formula  space group  theory  remark  ΔH$_f$ [eV per atom]
monoclinic ordered In$_{0.5}$Al$_{0.5}$GaO$_3$  Cm, #8  LDA  doubtful: it includes the strain energy of another functional's geometry  -2.32